{"compound": "Pd2K4H6BrCl", "space_group": "Imm2", "method": "TM", "remark": "doubtful: it includes the strain energy of another functional's geometry", "ΔE_f [eV atom⁻¹]": -0.59}